DFT results

Q: What does r2SCAN give for dilute Sr substituting for Mo in Mo2C in P-31m (remark: with a chemical potential of -0.02 eV for the replaced atom)?
A: The enthalpy of solution from the pure element is 3.56 eV.

Q: What does r2SCAN with HSE06 band edges give for N on S's site in Sc2S3 in Fddd (site 32h at 0.12 0.37 0.21, in the growth that favours it most)?
A: The defect formation energy at mid-gap is 1.61 eV.

Q: What does HSE06 give for C substituting for N adjacent to Mg substituting for B in hexagonal BN (remark: C_N–Mg_B(-1) has rearranged away from the named sites)?
A: The spin magnetic moment in the -1 charge state is 1 μB.

Q: What does r2SCAN+U give for the Ca2TaVO6 (010) surface in P21/c (top layer 2 O, then Ca)?
A: The magnetization integrated within the sphere around each topmost V atom is 1.32 μB.